Simulation summary

clean W(110) + 4.7 F/nm², recoil ejection of W from the surface, kick along the outward normal to the W atom, which has 10 W-W and 1 W-F bonds to the surface and lies 1.59 Å below the highest atom, 0.85 nm² cell at 0 K by r2SCAN molecular dynamics (remark: this method missed its lab check on differences between elements' cohesive energies; the free atom's calculated spin isn't the real one's; it probably has to squeeze past another atom) → threshold recoil energy 11.1 eV, ratio of the threshold recoil energy to the frozen-atom removal energy 1.17
amorphous In-Ga-Zn oxide (In:Ga:Zn = 1:1:4), In atom (bonded to 6 O; 3.56 Å from the defect) at an O vacancy with one H 3.6 Å away (charge -1; as H on metal; the missing O was bonded to 2 In and 2 Zn; the metals nearest to the vacant site are In at 1.8 Å, In at 2.1 Å, Zn at 2.3 Å, Zn at 2.4 Å and In at 3.5 Å) by r²SCAN (remark: not checked against measurements; a learned potential made the glass; it may ionize in a larger cell; metals trap two of the electrons, and in HSE06 such forms are almost never as stable as charge +1; without the cell's charged background, about 0.2 eV higher per unit of positive charge; with the core hole its sign may differ) → initial-state In 1s binding-energy shift (relative to its element's mean in the defect-free film) -0.28 eV, initial-state In 1s binding-energy shift (relative to the same atom without the defect) -0.34 eV
hydroxylated (-111) surface of monoclinic ZrO2 with 4.5 bridging OH groups per nm², Cl atom (in Cl4Ta; bonded to Ta) of the adsorbed product of the step O-H* + TaCl5 → O-TaCl4* + HCl, coverage 0.75 per nm² by HSE06 ΔSCF on r2SCAN+rVV10 geometries (remark: not checked against measurements; the product may have lower forms) → core-level Cl 2p3/2 binding-energy shift (relative to Cl bonded to Ta in gaseous TaCl5, a mean over 5 such atoms) -2.83 eV
isolated slab with 2 metal-atom layers built from bulk antipolar Pbca Hf0.5Zr0.5O2 in the (001) orientation, indexed on a 10.0 × 5.2 × 5.1 Å cell, Hf and Zr in alternate planes, bare by one-shot HSE06 on r2SCAN+rVV10 orbitals and geometries (remark: not checked against measurements; the film left that phase as it relaxed, and what it became depends on the search; the k-mesh can miss a band edge) → ionisation energy (mean of both faces) 8.88 eV, electron affinity (mean of both faces) 2.55 eV, calculated band gap (counting any surface states) 6.33 eV
amorphous mixed oxide of indium, gallium and zinc in the atomic proportions 1:4:1, O atom (neighbours Ga at 1.91 Å (which has 5 O), Zn at 2.03 Å (5 O), Zn at 2.06 Å (4 O), In at 2.11 Å (6 O)), defect-free, quenched sample 7, 1 eV broadening, energy scale calibrated to ZnO's measured peak by r2SCAN with a full core hole (remark: not checked against measurements; a learned potential made the glass) → peak cross-section of the O K-edge absorption (the only peak) 1.27 Mb
Pb monomer on Ta(110) by transition-state theory on r2SCAN+rVV10 (remark: this method missed its lab check on barriers; only a scale, as the barrier is under 3 kT) → rate per path of hopping in the easiest direction (250 °C) 4e+10 s⁻¹, rate per path of hopping in the easiest direction (400 °C) 7.4e+10 s⁻¹
cubic AsGa, defect pair of an arsenic-on-gallium antisite and tellurium replacing arsenic (AsGa–TeAs), charge 0, spin 1/2, about C3v symmetry, nucleus: Ga with 4 As at 2.45 to 2.46 Å, 8.11 Å from the atom with the most spin, mean of 6 alike by r2SCAN on HSE06 geometries (remark: the isotropic part lacks core polarization; in a test radical the isotropic part was over 25% off the all-electron value) → isotropic ⁶⁹Ga hyperfine coupling a 57.4 MHz, axial ⁶⁹Ga hyperfine coupling b (A∥ = a + 2b) 1.08 MHz
step HCOOH* → CHOH* + O* on hfac-precovered Ir(211) (1.6 hfac/nm²), 1.82 nm² cell, hfac: hexafluoroacetylacetonate by harmonic transition-state theory on r2SCAN+rVV10//rev-vdW-DF2 (remark: the same calculation in rev-vdW-DF2 missed its lab check on clean surfaces' barriers; any barrier to entering the layer is left out) → log10 of the reaction probability per collision from the gas (300 °C, if the layer doesn't block it) 0.0
ferroelectric LiNbO3, nickel replacing niobium (NiNb) by r2SCAN with HSE06 band edges (remark: a charge may not be stable; such peaks were too low in GaN; this method missed its lab check on levels) → emission peak if radiative (electron capture at charge -2) 1.74 eV
hexagonal NTa (space group P-6m2, no. 187), germanium diffusion via vacancies, on N's site, paired with a vacancy of N by RPBE on r2SCAN geometries (remark: the same calculation in r2SCAN missed its lab check; may not be converged with the cell's size) → activation energy of diffusion at a fixed vacancy concentration 3.69 eV
rutile O2Sn, copper replacing tin (CuSn), net spin 4 μB at charge +1 and 3 μB at charge 0, in a metastable form at charge 0 by HISS (remark: the spin is unsure; this method missed its lab check) → transition level above valence band (+1/0) 1.08 eV, transition level below conduction band (+1/0) 2.97 eV
W(CO)6 on Si(110) whose top Si atoms each carry one H, coverage 0.80 per nm², intact by RPBE-D3//r2SCAN+rVV10 (remark: not checked against measurements) → adsorption energy (negative if bound) -0.34 eV
the aqueous cleavage of the Si-H bond of SiH2(GeH3)-H (a cluster model of SiGe) by acid hydrolysis with H3O⁺, 3 further explicit waters, etchant at 1 mol/L, direct path with no adduct by DLPNO-CCSD(T)/CBS//B3LYP-D4 plus ωB97M-V/SMD solvation (remark: this method missed its lab check; the change with temperature is unreliable; probably too high, as the hydronium must stay beside the bond) → log10 of the Eyring rate per bond in s⁻¹ (80 °C, 1 mol/L of etchant) -9.5, log10 of the Eyring rate per bond in s⁻¹ (160 °C, 1 mol/L of etchant) -7.0
amorphous InGaZnO4 of low density (4.75 g/cm³), O atom (bonded to 1 In, 1 Ga and 1 Zn; 2.72 Å from the defect) at interstitial H (charge +1; as a hydroxyl; nearest metals Ga at 2.4 Å, Zn at 2.6 Å, In at 2.7 Å, Ga at 3.2 Å and Zn at 3.3 Å) by HSE06 on r2SCAN geometries (remark: such values missed their lab check; a learned potential made the glass; includes a lasting rearrangement of the glass) → quadrupole coupling C_Q of ¹⁷O 5.33 MHz
gaseous SbH2(OEt), name: ethoxodihydridoantimony by G0W0@ωB97X-D3(BJ)//ωB97X-D3(BJ) (remark: not checked against measurements) → binding energy of occupied level 8 (counted from the highest, with levels of like energy grouped) 15.5 eV, binding energy of occupied level 9 (counted from the highest, with levels of like energy grouped) 16.1 eV, binding energy of occupied level 10 (counted from the highest, with levels of like energy grouped) 18.7 eV, binding energy of occupied level 11 (counted from the highest, with levels of like energy grouped) 20.2 eV, binding energy of occupied level 12 (counted from the highest, with levels of like energy grouped) 24.0 eV, binding energy of occupied level 13 (counted from the highest, with levels of like energy grouped) 30.3 eV
conversion of H2O and Cd(OH)(TeH)(H2O)2 to Cd(OH)2(H2O)2 and TeH2 in an aqueous medium, undissociated molecules at 1 mol/L in pure water, no explicit solvent by r2SCAN-D4/SMD//B3LYP-D4 (remark: checked against only a few measurements) → Gibbs energy of reaction at 25 °C 99.2 kJ/mol